Computed values

Q: What does optB88-vdW//rev-vdW-DF2 give for the bond scission of adsorbed SiCl3N(CH3)2 that gives N(CH3)2* and SiCl3* on Si-terminated WSi2(112) with the tetragonal crystal structure (remark: not checked against measurements)?
A: The surface reaction energy ΔE, each adsorbate in its own cell is -0.95 eV.

Q: What does DFT-r2SCAN give for the Te_Si–C_Si complex in Si (charge 0, C3v symmetry, local vibrational mode: the only one, 2-fold degenerate)?
A: The harmonic vibrational frequency is 775 cm^-1, the harmonic wavenumber for a supercell of 64 lattice sites with single-k-point sampling is 796 cm^-1 and the harmonic wavenumber ν̃ with the defect's carbon-12 atom replaced by carbon-13 is 751 cm^-1.

Q: What does DFT-r2SCAN give for P_O in cubic In2O3 (charge +1, C1 symmetry, atom: the defect's P, with 1 O and 3 In as neighbours)?
A: The on-site force constant along the stiffest axis (all other atoms fixed) is 25.2 eV/Å², the middle eigenvalue of the on-site force-constant matrix with all other atoms held fixed is 20.3 eV/Å² and the smallest eigenvalue of the on-site force-constant matrix with all other atoms held fixed is 10.1 eV/Å².

Q: What does CCSD(T)//ωB97X-D3(BJ) give for the gas-phase DEA reaction InHF2 + e⁻ → InHF + F⁻ (remark: not checked against measurements)?
A: The minimum energy thermochemically required for the reaction at 0 K is 1.47 eV.

Task: estimate the DFT-HSE06 result for Ni on Hf's site in monoclinic HfO2 [P21/c] (charge -2, spin 1, about C1 symmetry, nucleus: O with 2 Hf at 1.99 to 2.01 Å and 1 Ni at 2.05 Å, 2.05 Å from the atom with the most spin).
Answer: ¹⁷O A-tensor eigenvalue of smallest magnitude -14.1 MHz, intermediate-magnitude principal value of the ¹⁷O hyperfine tensor -14.4 MHz, largest-magnitude principal value of the ¹⁷O hyperfine tensor -30.8 MHz and core contribution to the ¹⁷O Fermi contact term 3.69 MHz

Q: What does scalar-relativistic r²SCAN give for an isolated Ti⁰–Nb⁰ atom pair (spin-polarized (unrestricted), lowest state found)?
A: The ⟨S²⟩ at 1.2 Å is 0.75, the ⟨S²⟩ at 1.3 Å is 0.75, the ⟨S²⟩ at 1.4 Å is 0.75, the ⟨S²⟩ at 1.5 Å is 0.75, the ⟨S²⟩ at 1.6 Å is 1.76 and the ⟨S²⟩ at 1.8 Å is 3.77.

Q: What does PBE0-D3(BJ)/SMD//B3LYP-D4 give for the aqueous cleavage of the Si-N bond of Si(NH2)2F-NHSiH3 (a cluster model of silicon nitride) by H3PO4 with H3O⁺ (3 further explicit waters, etchant at 1 mol/L, its parts already together, associative path) (remark: this method missed its lab check; probably overstates the barrier, as another protonated group would leave first; ωB97M-V's Si-N barriers are far below those from measured etch rates)?
A: The ΔG‡ at 25 °C (maximum rise in G from the reactants or any prior minimum) is 49.2 kJ/mol and the base-10 logarithm of the per-bond Eyring rate in s⁻¹ at 25 °C and a pre-associated etchant concentration of 1 mol L⁻¹ is 4.2.

Q: What does HSE06 on r²SCAN geometries give for a Zn atom (bonded to 4 O; to 5 O without the defect; 1.99 Å from the defect) at an O vacancy holding two H (charge +2; as one H on metal and a hydroxyl; the missing O was bonded to 2 In, 1 Ga and 1 Zn; nearest metals Zn at 2.0 Å, Ga at 2.1 Å, In at 2.5 Å, In at 2.9 Å and Ga at 3.2 Å) in amorphous multicomponent oxide with In, Ga and Zn cations in a mole ratio of 1:2:1 (remark: such values missed their lab check; a learned potential made the glass)?
A: The QCC C_Q for Zn-67 is -14.9 MHz.

Q: What does DFT-r2SCAN give for Si_O in O2Zr [P4_2/nmc] (remark: this charge state isn't settled)?
A: The minimum Si–Zr interatomic distance in charge state -3 is 2.43 Å, the distance of the Si atom from the lattice site, charge -3 is 0.57 Å, the minimum Si–Zr interatomic distance in charge state -4 is 2.42 Å and the distance of the Si atom from the lattice site, charge -4 is 0.67 Å.

Task: estimate the harmonic transition-state theory on r²SCAN+rVV10//rev-vdW-DF2 result for the reaction CpH* → (Cp)* + H* on Si-terminated tetragonal MoSi2(112) (remark: the same calculation in rev-vdW-DF2 missed its lab check on barriers; the surface itself rearranges).
Answer: 300 °C reverse rate constant per site at unit coverages, log10(k/s⁻¹) 5.0

Task: estimate the optB88-vdW//rev-vdW-DF2 result for SiFN(CH3)2(ads) on Si-terminated TiSi2(111), C54 phase (remark: the same calculation in rev-vdW-DF2 missed its lab check).
Answer: E_form relative to CH4, NH3, SiH4, HF and H2 gases -0.42 eV

Task: estimate the harmonic transition-state theory on r²SCAN+rVV10//rev-vdW-DF2 result for CH3CH2C(O)CHCHCCH(ads) → CH3CHC(O)CHCHCCH(ads) + H(ads) on the Mo(110) surface (remark: the same calculation in rev-vdW-DF2 missed its lab check on barriers).
Answer: log10 kf(200 °C) in s⁻¹ 8.6, log10 kf(300 °C) in s⁻¹ 9.3, log10 kf(400 °C) in s⁻¹ 9.8, 300 °C reverse rate constant per site at unit coverages, log10(k/s⁻¹) 4.2 and base-10 logarithm of the reactive sticking coefficient at 300 °C 0.0